First-principles data

DFT (r2SCAN) predicts that interstitial H at the Σ5 (210)[001] symmetric tilt grain boundary in diamond-cubic Si (most stable interstitial site, charge +1, one solute atom per 0.99 nm²) (remark: not checked against measurements; no finite-size charge correction) has a segregation energy from an interstitial site in bulk Si (negative if bound) of -0.38 eV.